DFT (r2SCAN) run on V2BP [#194] finished: net moment = 0.00 μB/atom
DFT (PBE) run on Sr3PbS4 [#221] finished: net moment = 0.00 μB/atom
DFT (r2SCAN) run on Fe4Co3Ga [#229] finished: net moment = 2.15 μB/atom
r2SCAN+rVV10 run on MgHg2Se3 [#44] finished: net moment = 0.00 μB/atom
r2SCAN+U run on Li4Mo5O10 [#2] (remark: the magnetic order is undecided) finished: net moment = 0.11 μB/atom
r2SCAN+rVV10 run on LiGa2BrCl6 [#9] finished: net moment = 0.00 μB/atom
optB86b-vdW run on Ta2Se [P4/nmm] finished: net moment = 0.00 μB/atom
r2SCAN+rVV10 run on LiOCN [#160] finished: net moment = 0.00 μB/atom